Simulation summary

crystal; functional; remark; result
cyclo[C(C(CH₂)(CH₃))CHCHC(CH₃)CHCH]* + O* → cyclo[C(C(CH)(CH₃))CHCHC(CH₃)CHCH]* + OH* on Ru(0001); harmonic transition-state theory on rev-vdW-DF2; this method missed its lab check on barriers; "log10 of the forward rate coefficient in s⁻¹ per surface site at 200 °C, for unit coverages of the reactants -2.3; log10 of the forward rate coefficient in s⁻¹ per surface site at 300 °C, for unit coverages of the reactants 0.5; log10 of the forward rate coefficient in s⁻¹ per surface site at 400 °C, for unit coverages of the reactants 2.4; common logarithm of the rate constant of the back reaction in s⁻¹ per site, at 300 °C and unit coverages 4.3"
splitting of MoO₂(C₂H₅)F* into co-products MoO₂F* and C₂H₅* on the (110) face of molybdenum; harmonic transition-state theory on r2SCAN+rVV10//rev-vdW-DF2; the same calculation in rev-vdW-DF2 missed its lab check on barriers; "log10 k_fwd (s⁻¹) at 200 °C 8.9; log10 k_fwd (s⁻¹) at 300 °C 9.5; log10 k_fwd (s⁻¹) at 400 °C 10.0; common logarithm of the rate constant of the back reaction in s⁻¹ per site, at 300 °C and unit coverages 4.3"